Simulation summary

crystal	symmetry	theory	Eg(G0W0) − Eg(HSE06) [eV]
MgGa2HfN4	I-42m	derived from G0W0@HSE06	0.51
As₂Ba₂Se₅	#4	derived from G0W0@HSE06	0.42
MgAl2SnN4	I-42m	derived from G0W0@HSE06	0.76
AlBiS₃	#11	derived from G0W0@HSE06	0.38